First-principles data

w-AlN, Ti-for-Al substitution neighboring a Ca-for-Al substitution, ground-state configuration in each charge state by HSE06 (remark: not checked against measurements) => relaxation volume of the defect with charge 0 14.6 Å^3, biaxial strain coefficient of the formation energy, (001) plane, tensile strain positive, charge state q = 0 -368 meV/%, rate of change of the formation energy with uniaxial-stress tensile strain along [100], q = 0, lowest value over orientations -133 meV/%, strain derivative of the defect formation energy for uniaxial stress along [100] (tensile strain positive), charge state 0, maximum over defect orientations -126 meV/%
aqueous cleavage of the Si-Si bond of Si(OH)F-Si on an edge of a ten-atom silicon cage capped with H, as on a (100) face (a cluster model of silicon), by OH⁻ with N(CH3)4⁺, associative reaction path, 1 M etchant as a preformed complex, 3 added explicit waters by ωB97M-V/SMD//B3LYP-D4 (remark: this method missed its lab check) => gas-phase ΔEel part of the activation Gibbs energy at 25 °C 91.1 kJ/mol, continuum solvation contribution to the Gibbs energy of activation at 25 °C -31.0 kJ/mol, zero-point energy contribution to the Gibbs free energy of activation at 25 °C -10.4 kJ/mol, thermal enthalpy term in the activation free energy at 25 °C -4.1 kJ/mol, entropic contribution (−TΔS‡) to the Gibbs free energy of activation at 25 °C 10.3 kJ/mol
La- and Cl-doped o-ZrO2 (Pca2₁), La on 6.25% of cation sites and Cl on 3.12% of anion sites, relaxed lattice parameters and positions (zero stress), one Zr30La2O62Cl2 SQS, no configurational averaging by r2SCAN (remark: not checked against measurements) => lattice constant a 5.352 Å, unit-cell edge b 5.140 Å, c lattice parameter 5.164 Å
B-Ta2O5 (C2/c), Pd on Ta's site, in the growth that favours it most, with chemical potentials relative to the elements of -0.08 eV for Pd and -8.07 eV for Ta by r²SCAN with HSE06 band edges (remark: not checked against measurements) => formation energy with the Fermi level at midgap 2.18 eV